Computed values

Within hybrid DFT (HSE06), WS2 (2H, freestanding monolayer, 2% biaxial tension) with W in place of one S atom (remark: such values missed their lab check) is found to have a (1+/0) CTL above the VBM of 0.56 eV, a (1+/0) CTL below the CBM of 1.32 eV, a vacuum-aligned ε(+1/0) of -5.47 eV, a (0/1−) CTL above the VBM of 1.69 eV, a (0/1−) CTL below the CBM of 0.18 eV and a vacuum-aligned ε(0/-1) of -4.33 eV. Within HISS, a Nb-on-Hf substitution (Nb(Hf)) in monoclinic hafnium dioxide (total magnetic moment 1 μB for q = 0 and 2 μB for q = -1) (remark: this method missed its lab check) is found to have a (0/1−) CTL above the VBM of 5.04 eV and a (0/1−) CTL below the CBM of 1.54 eV. O2_Se substitutional complex in monolayer 1T-HfSe2 without substrate was studied in dielectric-dependent range-separated hybrid r2SCAN (remark: the same atoms are lower as another defect; no stable state was found at the charge between them; an unsure charge correction; a charge is only barely stable; such values missed their lab check), where its (2+/0) CTL above the VBM equals 0.04 eV, its (2+/0) CTL below the CBM equals 2.02 eV and its vacuum-aligned ε(+2/0) equals -6.45 eV. Within G₀W₀@r2SCAN + r2SCAN relaxation energies, an Au-on-Zr substitution (Au(Zr)) in baddeleyite (zirconium oxide) (remark: spin-orbit coupling matters here, and is left out; less sure for a partly filled d or f shell; a charge may not be stable; the host's gap may be too narrow; not converged with the cell's size; not checked against measurements) is found to have a (1−/2−) CTL above the VBM of 3.24 eV and a (2−/3−) CTL above the VBM of 3.20 eV. Within hybrid DFT (HSE06), F in an interstitial position (F(i)) in ordered InAs0.25P0.75 (P-43m) (ordered alloy) (remark: a lower state may be missing; this method missed its lab check) is found to have a (1+/1−) CTL above the VBM of 0.19 eV and a (1+/1−) CTL below the CBM of 0.95 eV. Within DD-r2SCAN, the H–C complex (H(i)–C(N)) in wurtzite aluminum nitride (P6_3mc) (lowest-energy configuration for each charge state) (remark: not checked against measurements) is found to have a (1+/0) CTL above the VBM of 1.01 eV, a linear pressure coefficient of ε(+1/0) − E_VBM of -5 meV/GPa and a pressure coefficient of the (+1/0) transition level relative to the conduction band, as depth below the CBM of 49 meV/GPa. Within hybrid DFT (HSE06), N in an interstitial position (N(i)) in ordered Ge0.25Si0.75 (P-4m2) (ordered alloy) (remark: a lower state may be missing; this method missed its lab check) is found to have a (1+/0) CTL above the VBM of 0.13 eV, a (1+/0) CTL below the CBM of 0.79 eV, a (0/1−) CTL above the VBM of 0.77 eV and a (0/1−) CTL below the CBM of 0.16 eV. Bi on Mg's site in MgO (Fm-3m) was studied in hybrid DFT (HSE06) (remark: spin-orbit coupling matters here, and is left out; the host's gap may be too narrow), where its (1+/0) CTL above the VBM equals 5.96 eV, its (1+/0) CTL below the CBM equals 0.58 eV, its (0/1−) CTL above the VBM equals 6.20 eV and its (0/1−) CTL below the CBM equals 0.34 eV. Within r2SCAN+rVV10, the in-layer Te interstitial defect in free-standing ML 2H-WTe2 (remark: such values missed their lab check) is found to have a (2+/1+) CTL above the VBM of -0.27 eV, a (2+/1+) CTL below the CBM of 1.45 eV and a vacuum-aligned ε(+2/+1) of -5.15 eV. As on N's site in wurtzite GaN (P63mc) (in its lowest form at each charge) was studied in DFT (r2SCAN) (remark: not checked against measurements), where its (1+/0) CTL above the VBM equals 0.12 eV, its linear pressure coefficient of ε(+1/0) − E_VBM equals 0 meV/GPa and its pressure coefficient of the (+1/0) transition level relative to the conduction band, as depth below the CBM equals 36 meV/GPa. In the lab, GaN (P63mc) shows a defect level above the valence band of 0.6 eV (for As, donor-like state, approximate value). Within hybrid DFT (HSE06), a Br-on-O substitution (Br(O)) in anatase (titania) (remark: the host's gap is unsure; this method missed its lab check) is found to have a (5+/3+) CTL above the VBM of 1.39 eV, a (5+/3+) CTL below the CBM of 2.30 eV, a (3+/1+) CTL above the VBM of 1.65 eV and a (3+/1+) CTL below the CBM of 2.03 eV. Within DD-r2SCAN, Mn on Zn's site in wurtzite ZnO (P63mc) (in its lowest form at each charge) (remark: not checked against measurements) is found to have a (1+/0) CTL above the VBM of 1.38 eV, a linear pressure coefficient of ε(+1/0) − E_VBM of 3 meV/GPa and a pressure coefficient of the (+1/0) transition level relative to the conduction band, as depth below the CBM of 12 meV/GPa. Within DFT (r2SCAN), a Si vacancy (V(Si)) in hafnon (hafnium orthosilicate) (lowest-energy configuration for each charge state) (remark: a doubtful state; not checked against measurements) is found to have a (1−/4−) CTL above the VBM of 2.18 eV, a linear pressure coefficient of ε(-1/-4) − E_VBM of 7 meV/GPa and a pressure coefficient of the (-1/-4) transition level relative to the conduction band, as depth below the CBM of 18 meV/GPa. Interstitial Al in trigonal Te (P3121) was studied in r2SCAN+rVV10 with HSE06 band edges (remark: an unsure finite-size correction; a lower state may be missing; spin-orbit coupling matters here, and is left out; this method missed its lab check), where its (1+/0) CTL above the VBM equals 0.47 eV and its (1+/0) CTL below the CBM equals 0.14 eV. an Al atom inserted into amorphous AlN (energetically preferred site of each cell, arithmetic mean over cells) was studied in PBEsol on r2SCAN geometries (remark: not checked against measurements; a learned potential made the glass; an electronic state is unsure; a charge between them is left out, as it didn't stay on the guest), where its (3+/1+) CTL above the VBM equals 1.16 eV. A Mo-on-Al substitution (Mo(Al)) in α-aluminium oxide (R-3c) was studied in DD-RSH-CAM (remark: less sure for a partly filled d or f shell; the host's gap may be too wide), where its (0/1−) CTL above the VBM equals 8.05 eV and its (0/1−) CTL below the CBM equals 1.93 eV.